Computed values

AlPd2Sr3 [P2_1/c, No. 14]; r2SCAN; Al-site Vzz 2.17 ×10²¹ V/m²; (Vxx − Vyy)/Vzz at the Al site 0.15; magnitude of the Al quadrupole coupling constant 7.70 MHz; highest zero-field quadrupole resonance frequency of the Al nuclei 2.30 MHz
Ni5Zr3 [Cmcm, No. 63]; r2SCAN; Fermi-level DOS projected onto Zr 4d orbitals (per eV per Zr atom) 0.89; Fermi-level DOS projected onto Ni 3d orbitals (per eV per Ni atom) 0.33